Calculations on the initial uptake of RuO4 after the inhibitor 3-hexyne (100 Pa; a layer with a one-molecule gap in each cell wherever it stays) on clean ruthenium (0001) versus OH-terminated amorphous SiO2 (4.1 OH/nm²) (precursor pressure at the surface 10 Pa) with transition-state theory on optB88-vdW//r2SCAN+rVV10 (no better than guessing on published processes) (remark: r2SCAN+rVV10 missed its lab check on sticking probabilities; first steps on ideal surfaces, not a film's selectivity; one patch of a glass that a learned potential made; the limits are for a further step that takes 1 s or no time; the slab has a lower form; this approach missed its lab check on selectivity; uptake on Ru(0001) may be too high) yield a lower bound on log10 of the ratio of uptake rates, Ru(0001) to SiO2, at 150 °C of 10.1, a lower bound on log10 of the ratio of uptake rates, Ru(0001) to SiO2, at 250 °C of 9.0, a lower bound on log10 of the ratio of uptake rates, Ru(0001) to SiO2, at 350 °C of 8.2, an upper limit of log10(R_Ru(0001)/R_SiO2) for uptake at 150 °C of 22.2, an upper limit of log10(R_Ru(0001)/R_SiO2) for uptake at 250 °C of 21.1 and an upper limit of log10(R_Ru(0001)/R_SiO2) for uptake at 350 °C of 20.3.